compound  symmetry  system  method  remark  result
Sn3GeO8  I-42m  -  PBEsol  -  theoretical energy band gap 0.96 eV
RbO  Immm  (100) surface plane, 4.2 Å film  PBEsol  -  valence band maximum below the vacuum level 1.88 eV
GaInAl2Se4  I222  -  r²SCAN  doubtful: the cell and its end members may not have kept one structure  mixing energy relative to In3GaSe4 and Al3GaSe4 in the I-42m structure -82.23 meV atom⁻¹
WSnLi2O6  R3  neutral Li self-interstitial, 40-atom cell, from the pure elements  PBEsol  -  E_form -1.00 eV
ZrTaC2  R-3m  neutral Ta vacancy, 28-atom cell, from the pure elements  PBEsol  -  E_form 6.92 eV
La2CCl  R-3m  (11-20) surface plane, 5.7 Å film  PBEsol  -  density of electronic states g(E) within roughly 0.2 eV on either side of the Fermi level 0.901 states/eV per atom
Ti2ZrHfSr4O12  I4/mmm  -  MACE-MPA-0 (machine-learned potential)  doubtful: the cell and its end members may not have kept one structure  mixing energy relative to Sr2HfTiO6 and Sr2ZrTiO6 in the P4/mmm structure 0.291 meV atom⁻¹
PtSTe  -  sheet  HSE06@PBE  doubtful  valence band maximum below the vacuum level 6.59 eV